KMgH<sub>9</sub>C<sub>2</sub>O<sub>10</sub> [No. 2], neutral vacant H site (Vac<sub>H</sub>) (site 4 of 5), 46 atoms per supercell, pure elements as reference by DFT-PBEsol => defect formation energy 3.43 eV